LiAgAl2Sn2Se8 in Imm2, orthorhombic
functional: HSE06
remark: doubtful: it includes the strain energy of another functional's geometry
energy of mixing ΔE_mix (reference states: AgAlSnSe4 and LiAlSnSe4, both in space group Imma): -0.262 meV per atom